Calculated properties

HSE06 predicts that monoclinic Cr2In4Se7S [Cm] (remark: doubtful: it includes the strain energy of another functional's geometry) has an energy of mixing from CrIn2Se4 and CrIn2S4 in the Imma structure of 5.683 meV/atom.